| Crystal | System | Functional | Remark | Result |
|---|---|---|---|---|
| 4H-SiC(0001), with one OH on each top Si atom | reaction O-H* + TiCl4 → O-TiCl3* + HCl (first ligand exchange), 0.98 nm² cell | HSE06-D3(BJ)//r2SCAN+rVV10 | on the hexagonally stacked one of this polytype's two terraces | calculated thin-slab band gap including surface states before the reaction 3.38 eV; highest occupied level of the slab relative to the vacuum level before the reaction -6.31 eV; slab ε_LUMO referenced to the vacuum level (before reaction) -2.92 eV; calculated thin-slab band gap with surface states for the activated complex 3.08 eV; calculated thin-slab band gap with surface states for the product surface after any gaseous product has desorbed 3.28 eV; ε_HOMO of the product slab relative to the vacuum level after removal of any volatile product -7.56 eV |
| hydroxylated m-HfO2(-111) surface with 2.3 nm⁻² terminal and 2.3 nm⁻² bridging OH | reaction O-H* + O-SiH2(NEt2)* → (O)2SiH2* + HNEt2 (later ligand exchange; following O-H* + SiH2(NEt2)2 → O-SiH2(NEt2)* + HNEt2; the grafted Si is bonded to one O of the surface), 1.31 nm² cell | HSE06-D3(BJ)//r2SCAN+rVV10 | other bonds change too | calculated thin-slab band gap with surface states for the activated complex 5.26 eV; calculated thin-slab band gap with surface states for the product surface after any gaseous product has desorbed 5.70 eV; ε_HOMO of the product slab relative to the vacuum level after removal of any volatile product -7.56 eV; E_LUMO − E_vac of the slab after reaction, with any gaseous byproduct removed -1.87 eV |
| Si(110) surface with each topmost Si atom bonded to one F atom | etch step F2(g) → F (on a further Si) + F (on the site's neighbour Si), with the surface's Si-Si parted (the first reaction of F2 near the Si-Si chain bond of (*Si)(*SiF)2SiF), 1.25 nm² cell | HSE06-D3(BJ)//r2SCAN+rVV10 | its k-points omit Γ, so the gap may be too wide | calculated band gap of the thin slab before the reaction step, including surface states 2.43 eV; highest occupied level of the slab relative to the vacuum level before reaction -7.38 eV; position of the slab's lowest empty level prior to reaction, with the vacuum level set to zero -4.95 eV; calculated electronic band gap of the thin slab in the transition structure, with surface states included 1.62 eV; calculated thin-slab band gap including surface states with the products adsorbed 2.45 eV |
| H-terminated diamond(111) with a single H on every uppermost C atom | etch step (*C)3CH + HCl(g) → (*C)2CHCl + *CH (HCl breaking the C-C back bond), 0.88 nm² cell | HSE06-D3(BJ)//r2SCAN+rVV10 | its k-points omit Γ, so the gap may be too wide | calculated band gap of the thin slab before the reaction step, including surface states 3.75 eV; highest occupied level of the slab relative to the vacuum level before reaction -4.41 eV; position of the slab's lowest empty level prior to reaction, with the vacuum level set to zero -0.66 eV |